Relaxed structures from a DFT study of Cl on C's site next to vanadium (V, which isn't a vacancy) on Si's site in SiC (P63mc)

They can include metastable forms and reference structures, such as a clean host or a free molecule. Learned potentials proposed many of the starting structures, and made any amorphous part.

A periodic cell (C199ClSi199V, charge +1, net moment 3 μB), relaxed in r2SCAN:
400
Lattice="15.3893 0 0 -7.6947 13.3275 0 0 0 20.1545" pbc="T T T"
Si 0 -0.001 0.003
Si 3.077 0.001 0.004
Si 6.155 0 0.004
Si 9.235 0 0.002
Si 12.31 0 0.001
Si -1.54 2.666 0.002
Si 1.54 2.666 0.003
Si 4.615 2.666 0.003
Si 7.696 2.667 0.003
Si 10.772 2.666 0.002
Si -3.079 5.331 0.002
Si -0.001 5.332 0.001
Si 3.077 5.334 -0.001
Si 6.156 5.332 0
Si 9.234 5.331 0.002
Si -4.617 7.995 0.003
Si -1.538 7.995 0.002
Si 1.539 7.997 0
Si 4.616 7.997 -0.001
Si 7.694 7.996 0
Si -6.157 10.663 0.003
Si -3.078 10.663 0.004
Si 0.002 10.661 0.001
Si 3.077 10.662 0
Si 6.153 10.661 -0.001
C 0.001 -0.001 1.892
C 3.077 0.001 1.892
C 6.153 0 1.893
C 9.234 0.001 1.888
C 12.31 0.001 1.886
C -1.54 2.666 1.888
C 1.54 2.665 1.892
C 4.614 2.665 1.892
C 7.694 2.667 1.889
C 10.772 2.666 1.889
C -3.079 5.331 1.889
C -0.001 5.332 1.886
C 3.077 5.333 1.884
C 6.156 5.332 1.886
C 9.233 5.331 1.889
C -4.618 7.996 1.889
C -1.539 7.996 1.888
C 1.539 7.997 1.887
C 4.616 7.997 1.886
C 7.694 7.996 1.886
C -6.156 10.665 1.892
C -3.079 10.665 1.893
C 0.001 10.662 1.886
C 3.077 10.662 1.887
C 6.154 10.662 1.884
Si -0.003 1.779 2.517
Si 3.077 1.773 2.526
Si 6.157 1.779 2.518
Si 9.233 1.778 2.519
Si 12.31 1.778 2.519
Si -1.54 4.444 2.519
Si 1.539 4.446 2.514
Si 4.616 4.446 2.514
Si 7.694 4.444 2.519
Si 10.772 4.443 2.52
Si -3.079 7.108 2.519
Si 0 7.109 2.517
Si 3.077 7.11 2.516
Si 6.154 7.109 2.516
Si 9.232 7.108 2.519
Si -4.618 9.772 2.518
Si -1.537 9.773 2.515
Si 1.539 9.774 2.517
Si 4.615 9.773 2.516
Si 7.691 9.773 2.514
Si -6.153 12.442 2.526
Si -3.082 12.442 2.527
Si 0.002 12.438 2.515
Si 3.077 12.439 2.517
Si 6.152 12.438 2.514
C -0.003 1.779 4.41
C 3.077 1.772 4.431
C 6.156 1.779 4.411
C 9.233 1.778 4.413
C 12.31 1.777 4.414
C -1.54 4.444 4.414
C 1.538 4.449 4.405
C 4.615 4.449 4.405
C 7.693 4.444 4.414
C 10.771 4.443 4.415
C -3.079 7.108 4.413
C 0 7.109 4.41
C 3.077 7.11 4.411
C 6.153 7.109 4.41
C 9.232 7.108 4.414
C -4.618 9.772 4.411
C -1.535 9.772 4.406
C 1.539 9.773 4.411
C 4.614 9.773 4.411
C 7.688 9.772 4.405
C -6.152 12.442 4.431
C -3.084 12.443 4.432
C 0.003 12.437 4.406
C 3.077 12.438 4.41
C 6.15 12.436 4.405
Si 6.165 -0.001 5.026
Si 9.235 -0.001 5.032
Si 12.308 -0.001 5.032
Si 15.377 -0.001 5.024
Si 1.534 2.677 5.024
Si 4.62 2.677 5.024
Si 7.695 2.667 5.036
Si 10.771 2.666 5.036
Si 13.848 2.667 5.035
Si -3.079 5.332 5.036
Si -0.001 5.335 5.032
Si 3.077 5.336 5.031
Si 6.155 5.334 5.032
Si 9.232 5.332 5.037
Si -1.538 7.996 5.032
Si 1.539 7.998 5.034
Si 4.615 7.998 5.034
Si 7.691 7.996 5.032
Si 10.771 7.995 5.036
Si -3.072 10.654 5.026
Si 0.002 10.661 5.033
Si 3.077 10.662 5.034
Si 6.151 10.661 5.031
Si 9.225 10.654 5.024
Si 3.076 0.001 5.077
C 1.531 2.692 6.902
C 4.622 2.691 6.903
C 7.695 2.668 6.926
C 10.771 2.666 6.926
C 13.847 2.668 6.927
C -3.079 5.332 6.926
C -0.002 5.339 6.921
C 3.076 5.336 6.922
C 6.155 5.338 6.922
C 9.232 5.332 6.926
C -1.535 7.993 6.919
C 1.539 7.998 6.923
C 4.614 7.998 6.924
C 7.688 7.994 6.922
C 10.771 7.995 6.926
C -3.062 10.646 6.904
C 9.214 10.645 6.903
C 0.002 10.661 6.923
C 3.077 10.661 6.923
C 6.151 10.661 6.922
C -1.517 13.322 6.904
C 1.544 13.326 6.919
C 4.609 13.326 6.921
C 7.668 13.322 6.902
C 3.075 0.002 7.042
Si 1.455 0.937 7.533
Si 4.695 0.936 7.535
Si 3.076 3.561 7.543
Si -4.619 11.459 7.535
Si -1.536 11.549 7.549
Si 7.688 11.549 7.543
Si 7.71 0.889 7.553
Si 10.77 0.889 7.553
Si 13.833 0.889 7.552
Si -0.009 3.569 7.552
Si 6.162 3.568 7.553
Si 9.234 3.556 7.556
Si 12.308 3.556 7.556
Si -1.54 6.222 7.553
Si 1.537 6.224 7.552
Si 4.616 6.223 7.552
Si 7.693 6.22 7.553
Si 10.771 6.218 7.556
Si -3.071 8.872 7.553
Si 0 8.884 7.553
Si 3.076 8.886 7.554
Si 6.152 8.884 7.552
Si 9.225 8.873 7.553
Si 1.54 11.551 7.553
Si 4.612 11.55 7.552
C 7.73 0.89 9.447
C 10.77 0.891 9.449
C 1.356 0.994 9.38
C 4.786 0.992 9.382
C 3.076 3.558 9.446
C -1.542 6.221 9.449
C 7.695 6.219 9.45
C -3.061 8.854 9.447
C 0.001 8.882 9.449
C -4.622 11.353 9.382
C 1.542 11.551 9.449
C 7.69 11.551 9.446
V 3.07 0.005 9.462
C 13.812 0.889 9.451
C -0.019 3.587 9.451
C 6.171 3.585 9.452
C 9.235 3.557 9.453
C 12.306 3.557 9.453
C 1.537 6.224 9.451
C 4.616 6.224 9.451
C 10.771 6.217 9.453
C 3.077 8.886 9.452
C 6.152 8.884 9.451
C 9.214 8.857 9.452
C -1.54 11.551 9.45
C 4.612 11.55 9.451
Si 6.19 0.013 10.058
Si 12.292 -0.001 10.071
Si 15.349 0.007 10.053
Si 1.512 2.697 10.053
Si 4.638 2.694 10.055
Si 7.699 2.667 10.072
Si 10.77 2.667 10.073
Si 13.842 2.67 10.069
Si -3.08 5.332 10.073
Si -0.009 5.348 10.071
Si 3.076 5.339 10.068
Si 6.161 5.346 10.071
Si 9.234 5.331 10.073
Si -1.531 7.987 10.077
Si 1.539 8 10.074
Si 4.613 7.999 10.073
Si 7.685 7.985 10.071
Si 10.773 7.992 10.072
Si -3.072 10.626 10.058
Si 9.22 10.629 10.055
Si 0.008 10.658 10.068
Si 3.075 10.661 10.074
Si 6.148 10.66 10.068
Si 1.551 13.325 10.077
Cl 3.069 0.005 11.8
C 6.205 0.035 11.941
C -3.084 10.602 11.941
C 12.298 0.003 11.964
C 15.352 0.006 11.961
C -1.541 2.667 11.964
C 1.516 2.695 11.961
C 4.631 2.693 11.962
C 7.697 2.671 11.966
C 10.771 2.667 11.965
C -0.009 5.342 11.964
C 3.077 5.338 11.965
C 6.163 5.341 11.965
C 9.234 5.331 11.965
C 12.309 5.332 11.965
C -1.53 7.986 11.969
C 1.541 7.993 11.966
C 4.617 7.997 11.966
C 7.69 7.985 11.965
C 10.769 7.992 11.966
C 0.021 10.65 11.953
C 9.217 10.636 11.962
C 3.082 10.662 11.966
C 6.15 10.659 11.965
C 1.553 13.325 11.969
Si -0.017 1.787 12.609
Si 6.17 1.784 12.604
Si 9.237 1.774 12.597
Si 12.304 1.78 12.596
Si -1.545 4.448 12.596
Si 7.7 4.445 12.598
Si 10.771 4.443 12.595
Si 1.52 4.487 12.6
Si 4.631 4.483 12.601
Si -3.074 7.107 12.597
Si 0 7.112 12.6
Si 3.077 7.116 12.597
Si 6.153 7.11 12.6
Si 9.235 7.102 12.598
Si 7.666 9.741 12.601
Si -4.615 9.758 12.604
Si -1.513 9.765 12.605
Si 1.548 9.768 12.591
Si 4.609 9.771 12.597
Si 0.021 12.421 12.605
Si 3.075 12.437 12.6
Si 6.108 12.433 12.6
Si 3.074 2.081 12.68
Si -6.421 12.291 12.68
Si -2.589 12.157 12.769
C -0.002 1.778 14.499
C 3.077 1.792 14.494
C 6.158 1.776 14.498
C 9.235 1.777 14.494
C 12.31 1.777 14.493
C -1.54 4.444 14.493
C 1.537 4.447 14.495
C 4.619 4.448 14.495
C 7.695 4.443 14.494
C 10.772 4.443 14.492
C -3.077 7.107 14.494
C 0.002 7.107 14.496
C 3.078 7.109 14.493
C 6.155 7.109 14.495
C 9.233 7.108 14.494
C -4.615 9.773 14.498
C -1.535 9.762 14.503
C 1.541 9.772 14.49
C 4.616 9.773 14.493
C 7.691 9.769 14.495
C -6.169 12.432 14.494
C -3.058 12.428 14.524
C 0.012 12.441 14.503
C 3.08 12.438 14.496
C 6.15 12.439 14.495
Si 6.183 0.006 15.15
Si 9.243 0.003 15.125
Si 12.304 0.002 15.122
Si 15.367 0.01 15.136
Si 1.519 2.68 15.136
Si 4.639 2.679 15.134
Si 7.703 2.669 15.121
Si 10.771 2.668 15.118
Si 13.841 2.671 15.121
Si -0.005 5.336 15.122
Si 3.078 5.338 15.122
Si 6.162 5.335 15.122
Si 9.235 5.33 15.118
Si 12.309 5.331 15.118
Si -1.537 7.987 15.125
Si 1.539 7.998 15.118
Si 4.616 7.997 15.119
Si 7.694 7.99 15.122
Si 10.774 7.988 15.121
Si -3.07 10.635 15.15
Si 9.234 10.636 15.134
Si 0.005 10.659 15.121
Si 3.077 10.661 15.118
Si 6.149 10.658 15.122
Si -4.611 13.324 15.101
C -0.001 0 17.01
C 3.077 0.001 16.987
C 6.161 0.002 17.022
C 9.237 0.002 17.012
C 12.312 0.001 17.008
C -1.539 2.666 17.007
C 1.539 2.667 17.01
C 4.617 2.667 17.01
C 7.696 2.666 17.008
C 10.773 2.666 17.006
C -3.078 5.331 17.006
C -0.001 5.33 17.008
C 3.078 5.332 17.007
C 6.156 5.331 17.007
C 9.234 5.331 17.006
C -4.617 7.996 17.008
C -1.539 7.993 17.012
C 1.539 7.997 17.006
C 4.617 7.997 17.005
C 7.695 7.996 17.007
C -6.157 10.662 17.01
C -3.077 10.657 17.022
C 0.002 10.661 17.009
C 3.078 10.662 17.006
C 6.155 10.662 17.007
Si 1.539 0.889 17.639
Si 4.618 0.889 17.64
Si 7.702 0.892 17.648
Si 10.773 0.891 17.641
Si 13.846 0.891 17.643
Si -0.004 3.557 17.643
Si 3.078 3.559 17.642
Si 6.16 3.556 17.642
Si 9.235 3.555 17.639
Si 12.309 3.555 17.639
Si -1.54 6.218 17.641
Si 1.538 6.222 17.638
Si 4.618 6.221 17.638
Si 7.696 6.219 17.639
Si 10.772 6.217 17.639
Si -3.077 8.877 17.648
Si 0.001 8.883 17.639
Si 3.077 8.885 17.638
Si 6.155 8.884 17.638
Si 9.234 8.88 17.642
Si -4.616 11.549 17.64
Si -1.534 11.548 17.646
Si 7.691 11.548 17.642
Si 1.541 11.551 17.639
Si 4.614 11.551 17.638
C 1.54 0.888 19.53
C 4.614 0.888 19.531
C 7.695 0.89 19.538
C 10.773 0.89 19.533
C 13.851 0.889 19.534
C 0 3.553 19.534
C 3.077 3.554 19.532
C 6.155 3.553 19.534
C 9.234 3.555 19.532
C 12.311 3.554 19.532
C -1.54 6.218 19.533
C 1.538 6.22 19.53
C 4.617 6.22 19.53
C 7.695 6.219 19.531
C 10.772 6.219 19.532
C -3.079 8.884 19.538
C 0 8.884 19.532
C 3.078 8.885 19.53
C 6.155 8.885 19.53
C 9.234 8.886 19.534
C -4.618 11.553 19.531
C -1.538 11.55 19.536
C 1.539 11.551 19.532
C 4.616 11.551 19.53
C 7.694 11.551 19.532
